{"compound": "Ge(100)-(2×1), with one SH and one H on each dimer, and every SH on the same side of the row", "system": "etch step (*Ge)2(*GeH)Ge(SH) + HBr(g) → (*Ge)(*GeH)GeBr(SH) + *GeH (HBr breaking the Ge-Ge back bond), at a site where one Ge atom starts bonded to S at 2.26, Ge at 2.45, Ge at 2.46, Ge at 2.50 Å, 1.28 nm² cell", "method": "r2SCAN+rVV10", "r(Ge-Br) at the TS, bond formed [Å]": 2.87, "r(Ge-H) at the TS, bond formed [Å]": 2.05, "r(Br-H) at the TS, bond broken [Å]": 2.83, "Ge···Ge separation in the transition state, a bond that is broken [Å]": 2.77, "lower bound on the imaginary frequency of the transition state [1/cm]": 869}